{"compound": "palladium thiophosphate (Pd3P2S8)", "space_group": "P-3m1", "system": "Si_P center, 1-in-4 replacement", "method": "DFT (LDA)", "remark": "doubtful: the moment doesn't fit the electron count, so bands are partly filled on this k-mesh", "net spin magnetisation per cell [Bohr magnetons]": 0.562, "highest spin moment of any atom [Bohr magnetons]": 0.194}
{"compound": "Mg4GeSiO8", "space_group": "P3m1", "system": "neutral Mg vacancy (site 2 of 2), 28-atom cell", "method": "WC", "net spin magnetisation per cell [Bohr magnetons]": 2, "highest spin moment of any atom [Bohr magnetons]": 0.338}
{"compound": "Li6O2ClBr", "space_group": "P4/mmm", "system": "Mn_Li center (site 2 of 3), 1-in-18 replacement", "method": "DFT-PBEsol", "net spin magnetisation per cell [Bohr magnetons]": 4, "highest spin moment of any atom [Bohr magnetons]": 2.924}
{"compound": "K6Si2O7", "space_group": "P21/c", "system": "H_i (q = 0) center, 30-atom supercell", "method": "DFT-PBE", "remark": "doubtful: the moment doesn't fit the electron count, so bands are partly filled on this k-mesh", "net spin magnetisation per cell [Bohr magnetons]": 0.834, "highest spin moment of any atom [Bohr magnetons]": 0.070}
{"compound": "MgCd3S4", "space_group": "R3m", "system": "Cu_Mg center, 1-in-4 replacement", "method": "DFT-PBEsol", "remark": "doubtful: the moment doesn't fit the electron count, so bands are partly filled on this k-mesh", "net spin magnetisation per cell [Bohr magnetons]": 0.900, "highest spin moment of any atom [Bohr magnetons]": 0.306}
{"compound": "PbSiC2", "space_group": "P-4m2", "system": "V_Si (q = 0) center, 32-atom supercell", "method": "DFT-r2SCAN", "net spin magnetisation per cell [Bohr magnetons]": 3.968, "highest spin moment of any atom [Bohr magnetons]": 0.404}
{"compound": "Pb2HfTiO6", "space_group": "P4mm", "system": "Sb_Pb center, 1-in-8 replacement", "method": "r²SCAN+rVV10", "remark": "doubtful: the moment doesn't fit the electron count, so bands are partly filled on this k-mesh", "net spin magnetisation per cell [Bohr magnetons]": 0.704, "highest spin moment of any atom [Bohr magnetons]": 0.157}
{"compound": "2H-MoS2", "space_group": "P63/mmc", "system": "neutral Mo vacancy, 24-atom cell", "method": "DFT (LDA)", "remark": "doubtful: the moment doesn't fit the electron count, so bands are partly filled on this k-mesh", "net spin magnetisation per cell [Bohr magnetons]": 1.515, "highest spin moment of any atom [Bohr magnetons]": 0.185}
{"compound": "ScAlCTe", "space_group": "R3m", "system": "V_Al (q = 0) center, 28-atom supercell", "method": "DFT-PBE", "remark": "doubtful: the moment doesn't fit the electron count, so bands are partly filled on this k-mesh", "net spin magnetisation per cell [Bohr magnetons]": 1.421, "highest spin moment of any atom [Bohr magnetons]": 0.379}
{"compound": "MoWSe4", "space_group": "P-3m1", "system": "As_Se center (site 2 of 4), 1-in-24 replacement", "method": "DFT (LDA)", "remark": "doubtful", "net spin magnetisation per cell [Bohr magnetons]": 0.001, "highest spin moment of any atom [Bohr magnetons]": 0.000}
{"compound": "EuRu4P12", "space_group": "Im-3", "system": "Eu_i (q = 0) center, 34-atom supercell", "method": "DFT-r2SCAN", "net spin magnetisation per cell [Bohr magnetons]": 18.68, "highest spin moment of any atom [Bohr magnetons]": 6.619}
{"compound": "HgZnS2", "space_group": "P3m1", "system": "V_Hg (q = 0) center (site 3 of 3), 36-atom supercell", "method": "DFT (LDA)", "net spin magnetisation per cell [Bohr magnetons]": 0.000, "highest spin moment of any atom [Bohr magnetons]": 0.000}
{"compound": "SrLa2S2Se2", "space_group": "Cc", "system": "P substituting for S (site 1 of 2), 25% P", "method": "PW91", "remark": "doubtful", "net spin magnetisation per cell [Bohr magnetons]": 0.500, "highest spin moment of any atom [Bohr magnetons]": 0.093}
{"compound": "MgZnSi2O6", "space_group": "R3", "system": "In substituting for Mg, 1 in 4", "method": "AM05", "remark": "doubtful", "net spin magnetisation per cell [Bohr magnetons]": 0.414, "highest spin moment of any atom [Bohr magnetons]": 0.148}
{"compound": "HgZnO2", "space_group": "P3m1", "system": "N_O center (4-fold site), 1-in-18 replacement", "method": "WC", "net spin magnetisation per cell [Bohr magnetons]": 1.014, "highest spin moment of any atom [Bohr magnetons]": 0.179}
{"compound": "Al3GaO6", "space_group": "R3", "system": "W_Al center (site 3 of 3), 1-in-12 replacement", "method": "DFT-PBEsol", "net spin magnetisation per cell [Bohr magnetons]": 3.001, "highest spin moment of any atom [Bohr magnetons]": 2.169}